Computed values

CaCu₂O₂ (Pnma) by DFT-r2SCAN => E_f -1.56 eV per atom
Mg2ZnO3 (Immm) by harmonic phonons in HSE06 (as a correction to r2SCAN's) => lowest HSE06 optical phonon frequency at Γ (negative if imaginary) 163 cm-1, HSE06 highest zone-center phonon frequency without the non-analytical correction 509 cm-1, minimum phonon frequency over cell-doubling q-points from HSE06 (negative values denote imaginary frequencies) 114 cm-1, minimum phonon frequency ω_min from the HSE06 hybrid functional (negative if imaginary, otherwise 0) 0 cm-1, phonon ω_max (HSE06) 669 cm-1, average vibrational frequency calculated with the HSE06 hybrid functional 355.7 cm-1
ZnGa₂TeS₃ (P2/m) by AMSET (on HSE06's bands) => electron mobility in the photodiode 26.4 cm² V⁻¹ s⁻¹, μ_p in the photodiode 50.0 cm² V⁻¹ s⁻¹
Hf2Te (C2/m) by DFT-PBEsol => calculated band gap 0.00 eV
BiTiNbO₆ (Pna2₁) by r2SCAN+rVV10 => pressure derivative of the average refractive index (dn/dP) 4.30 10⁻³ per GPa, largest stress-optical coefficient 11.06 per TPa, max. AOFM for longitudinal acoustic waves 4.71 10⁻¹⁵ s³/kg, maximum n⁷p²/(ρv) for Brillouin scattering 813 10⁻⁹ m² s/kg
La₆P₅ (C2/m) by DFT-r2SCAN => E_f -1.67 eV per atom
monoclinic RbTaO₃ (C2/m) by DFT-HSE06 => calculated band gap 5.17 eV
Sr2Nb2O7 (Cmc21) by r2SCANh => net magnetization 0.00 Bohr magnetons per atom
Sr₁₄Sn₃As₁₂ (R3) by r2SCAN+rVV10 => volumetric mass density 4.85 g/cc, decomposition energy (negative if stable) -23 meV atom⁻¹, atomisation energy per atom 3.80 eV per atom
chalcopyrite CuBS₂ by a fit to the RPA's screening (on r2SCAN's bands) => inverse screening length 1.39 Å⁻¹
SrSi6N8 (Imm2), (301) surface by DFT-r2SCAN => specific surface energy 2.25 J m-2
Ba₅Bi₃O (I4/mcm) by r2SCAN+rVV10 => E_f -1.59 eV per atom
Ti₂VO₅ (C2/c) by DFT-r2SCAN => shear elastic modulus 88 GPa, Young's modulus E 230 GPa
BiAsSe3 (Pnma) by HSE06+D3 => calculated minimum direct energy gap 1.20 eV, volumetric mass density 7.00 g/cc, decomposition energy (negative if stable) 26 meV atom⁻¹
SrIrP (P2₁3) by r2SCAN+rVV10 => volumetric mass density 8.18 g/cc, decomposition energy (negative if stable) -140 meV atom⁻¹, atomisation energy per atom 5.45 eV per atom, density of states at the Fermi level 0.21 per eV per atom
PtGeTe (P2₁3) by Boltzmann equation in r2SCAN => coherence fraction κ_C/(κ_P + κ_C) at 300 K from r2SCAN BTE calculations 0.46 %, max-to-min anisotropy ratio of the phonon thermal conductivity at 300 K from r²SCAN BTE calculations 1.00, minimum over directions of the lattice thermal conductivity κ_l at 300 K from r2SCAN Boltzmann transport 14.55 W/m·K, mean ratio of phonon line width to phonon frequency at 300 K (DFT-BTE, r2SCAN) 0.31 %, average κ_L at 300 K (BTE, r2SCAN) 14.55 W/m·K
Mg₃In₂S₆ (R3) by r2SCAN+rVV10 => net magnetization 0.00 Bohr magnetons per atom
hexagonal MnSb by DFT-r2SCAN => net magnetization 1.86 Bohr magnetons per atom; vs measured: saturation moment per atom = 1.75 μB (0 K)
α-Ga2O3 (R-3c) by Boltzmann equation in r2SCAN => coherence fraction κ_C/(κ_P + κ_C) at 300 K from r2SCAN BTE calculations 3.53 %, max-to-min anisotropy ratio of the phonon thermal conductivity at 300 K from r²SCAN BTE calculations 1.19, minimum over directions of the lattice thermal conductivity κ_l at 300 K from r2SCAN Boltzmann transport 14.13 W/m·K, mean ratio of phonon line width to phonon frequency at 300 K (DFT-BTE, r2SCAN) 1.97 %, directionally averaged lattice contribution to the thermal conductivity at 300 K (DFT, r2SCAN) 15.0 W/m·K; vs measured: Ga2O3 (β, C2/m): thermal conductivity = 21 W/(m K)
Fe₇Ni₅ (Cmmm) by DFT-r2SCAN => shear elastic modulus 63 GPa, Young's modulus E 171 GPa
chalcopyrite AgGaS₂ (I4̄2d) by r2SCAN+rVV10 => shear elastic modulus 18 GPa, Young's modulus E 50 GPa; vs measured: shear modulus = 19 GPa, Young's modulus = 52 GPa
Be₂SnSiAs₄ (I4̄) by DFT-r2SCAN => lattice thermal conductivity κ_a at 300 K from r2SCAN BTE calculations 36.95 W/m·K, b-axis lattice thermal conductivity at 300 K from the Boltzmann transport equation with r2SCAN 36.95 W/m·K, κ_ph ∥ c (300 K, BTE, r2SCAN) 30.19 W/m·K, phonon mean free path at 50% cumulative lattice thermal conductivity at 300 K (BTE, r2SCAN) 331.4 nm, Tr(κ_L)/3 of the isotopically pure material at 300 K (BTE, r2SCAN functional) 36.80 W/m·K, four-phonon (4ph) share of scattering among the phonons responsible for heat transport at 300 K from the Peierls–Boltzmann equation in r2SCAN 6.4 %
chalcopyrite LiAlTe₂, temperature: 300, mass of: Li, mass: 39.0 by Boltzmann equation in r2SCAN, with Li's mass set to 39 => coherence fraction κ_C/(κ_P + κ_C) at 300 K from r2SCAN BTE calculations with one element's mass modified 1.63 %, four-phonon scattering fraction for heat-carrying modes at 300 K from the Boltzmann transport equation with r2SCAN and an altered atomic mass for one element 16.2 %, phonon MFP at 50% κ_L accumulation at 300 K from the r2SCAN BTE with the atomic mass of one element modified 101.8 nm, r2SCAN phonon thermal conductivity in the a direction at 300 K from Boltzmann transport theory with one element's mass artificially altered 4.62 W/m·K, κ_L along b at 300 K (r2SCAN, phonon BTE, modified mass for one element) 4.62 W/m·K, phonon thermal conductivity in the c direction at 300 K from the BTE with r2SCAN force constants and one element assigned a different mass 5.93 W/m·K
Ca₂PdGa₃ (Cm) by r2SCAN, with independent particles => 248 nm k value of the film 2.01, optical constant n of the film at a wavelength of 248 nm 1.35